{"formula": "Rh2 V1", "sg": "#62", "xc": "PBEsol", "remark": "without LO-TO splitting", "highest phonon wavenumber at q = 0 (without LO–TO splitting) [cm^-1]": 261}
{"formula": "(110)-oriented lithium gallate surface", "sg": "#122", "case": "4.7 Å slab", "xc": "r2SCAN", "electron affinity (EA) [eV]": 3.04}
{"formula": "As3 In4 N1", "sg": "#4", "case": "Sn dopant on an In site (Sn_In) (site 2 of 4), site fraction 1/16", "xc": "r2SCAN+rVV10", "total spin moment ms of the cell [Bohr magnetons]": 0.930, "largest atomic spin magnetic moment [Bohr magnetons]": 0.132}
{"formula": "(100)-oriented Al2 As1 Ga1 Sb2 surface", "sg": "#119", "case": "8.5 Å slab", "xc": "HISS", "remark": "doubtful: it includes the strain energy of another functional's geometry", "surface energy γ [J m-2]": 0.68}